DFT results

Within r²SCAN, WBaON2 (Cmc21, #36) is found to have a volume of 16.0 Å³ per atom.
Within an optimally tuned hybrid, BeLiF3 (P21/c, #14) is found to have a computed bandgap of 14.87 eV.